First-principles data

[r²SCAN] monoclinic TiMoSiGe₃ (C2, No. 5), biaxially strained by -1.5% in the (010) plane (remark: without LO-TO splitting): highest-frequency Γ mode without LO–TO splitting = 387 cm⁻¹